Calculated properties

Calculations on InGaAs2 (I-42d) with r2SCAN+rVV10 yield an enthalpy of formation of -0.39 eV/atom.
Calculations on Nb2Ti2C3Cl2 (#160) with vdW-DF3-opt2 yield an enthalpy of formation of -1.11 eV/atom.
With DFT (r2SCAN), we obtain for AlMg8O (#164) an enthalpy of formation of -0.48 eV/atom.
With DFT (r2SCAN), we obtain for CaLiO (#131) an enthalpy of formation of -1.74 eV/atom.
With r2SCAN+rVV10, we obtain for NaSbTeO6 (#102) an enthalpy of formation of -1.45 eV/atom.
With r2SCAN+rVV10, we obtain for half-Heusler MgLiSb an enthalpy of formation of -0.68 eV/atom.
Calculations on Hf2Sc2C3Cl2 (#164) with DFT (r2SCAN) yield an enthalpy of formation of -1.48 eV/atom.
With hybrid DFT (HSE06), we obtain for CaCl2-type calcium bromide an enthalpy of formation of -2.22 eV/atom. In the lab, CaBr2 (Pnnm) shows a formation enthalpy of -161.3 kcal/mol.
With r2SCAN+U, we obtain for Pt2FeSbO8 (#65) an enthalpy of formation of -1.19 eV/atom.
Calculations on Mn7CoBi4Sb4 (C2/m) with DFT (r2SCAN) yield an enthalpy of formation of -0.10 eV/atom.
Calculations on ThTe2O6 (#60) with r2SCAN+rVV10 yield an enthalpy of formation of -2.13 eV/atom.
With HSEsol, we obtain for CuPt-ordered In0.5Ga0.5Sb an enthalpy of formation of -0.19 eV/atom.
With r2SCAN+U+rVV10, we obtain for Mn2PbTlSeBr5 (#11) an enthalpy of formation of -1.08 eV/atom.
With DFT (r2SCAN), we obtain for ZrNb9 (P4/m) an enthalpy of formation of 0.03 eV/atom.
Calculations on Cd6Sn5As12 (I-43m) with r2SCAN+rVV10 yield an enthalpy of formation of 0.03 eV/atom.
With DFT (r2SCAN), we obtain for Ga2CN (P-4m2) an enthalpy of formation of 0.15 eV/atom.